First-principles data

Pt4AuCu [P4/mmm]
functional: PET-MAD-S 1.6 (machine-learned potential)
bulk modulus K: 199 GPa

RbCsHCl [R3m]
functional: r²SCAN
a-axis length: 4.595 Å
length of lattice vector c: 22.85 Å
crystal density: 3.039 g/cc
average nearest-neighbor distance: 3.188 Å
average distance d_avg from Cl to the 6 nearest atoms: 3.366 Å

GaRh2CaSi [I4mm]
functional: optB88-vdW
mean atomic volume: 17.8 Å^3/atom

Li3PTeSe3 [Cm]
functional: M08-SO
calculated Eg (direct): 4.591 eV

TaTiCN [P-6m2]
functional: SevenNet-0 (machine-learned potential)
G_VRH: 97.41 GPa
Hill-averaged Young's modulus: 258.5 GPa
C11: 427.0 GPa
C12: 159.5 GPa
C13: 124.0 GPa
C33: 580.9 GPa

BaCaAg2AsP [C2/m]
functional: r²SCAN+D3(BJ)-ATM+SOC
remark: doubtful: it includes the strain energy of another functional's geometry
ΔHf: -0.90 eV/atom

sodium hexafluoroplatinate (Na2PtF6) [Fm-3m]
functional: r²SCAN
remark: doubtful
orientationally averaged effective hole mass (harmonic average): 3.306 m_0

Ru3Cr5 [P4/mmm]
functional: HSE06
density of states N(E) averaged over approximately EF ± 0.2 eV: 0.661 states/eV per atom

CaMg2Cd3 [P4/mmm]
functional: PBEsol
remark: without LO-TO splitting
highest Γ-point phonon frequency: 199 cm^-1

AgPdY2 [Amm2]
functional: PET-OMat-S (machine-learned potential)
ΔHf: -0.62 eV/atom

AlY3GeO8 [Cm]
functional: PBEsol
lowest Γ-point phonon frequency excluding acoustic modes (imaginary reported as negative): -76.76 cm^-1
ε∞ (isotropic average): 4.075
orientationally averaged refractive index in the long-wavelength limit: 2.019

Ga2In5P5As2 [R3m], under an applied pressure of 3 GPa
functional: HISS+SOC
calculated Eg (direct): 1.284 eV

Pt2W [I4/mmm]
functional: PET-OMAD-S (machine-learned potential)
ΔHf: -0.22 eV/atom

Ni5Mo [P-62m]
functional: PET-OMat-S (machine-learned potential)
bulk modulus K: 216 GPa

Zn3HgCdTe5 [Imm2]
functional: HSE06
calculated band gap: 1.45 eV

Sr2GaO4 [I4/mmm]
functional: HSE06
remark: without LO-TO splitting
highest Γ-point phonon frequency: 586 cm^-1

In5PAs3Sb [Imm2]
functional: PBEsol
lowest Γ-point phonon frequency excluding acoustic modes (imaginary reported as negative): 34.94 cm^-1
κl,avg (300 K): 10.22 W/(m K)
direction-averaged lattice contribution to the thermal conductivity at 300 K with every element isotopically pure: 10.24 W/(m K)

Ta2NbHfGe2 [Cmcm], under an applied pressure of 5 GPa
functional: PET-MAD-S 1.6 (machine-learned potential)
mean atomic volume: 17.1 Å^3/atom

YLaS2 [R3m]
functional: vdW-DF3-opt1
density of states N(E) averaged over approximately EF ± 0.2 eV: 0.296 states/eV per atom
average Fermi velocity: 3.971 10⁵ m/s

L12 Pd3Cr [Pm-3m]
functional: PBEsol
remark: not the ground state
mean atomic volume: 14.1 Å^3/atom

BiLi3Se4 [Cmmm]
functional: HSEsol
density of states N(E) averaged over approximately EF ± 0.2 eV: 0.150 states/eV per atom

W3Ta2N5 [P-6m2]
functional: PBEsol
mean atomic volume: 10.3 Å^3/atom

CuIrRuTa [Pmmm]
functional: PET-OMat-S (machine-learned potential)
lowest Γ-point phonon frequency excluding acoustic modes (imaginary reported as negative): 102.8 cm^-1

LaMgNO [Pmc21]
functional: r²SCAN
calculated Eg (direct): 1.488 eV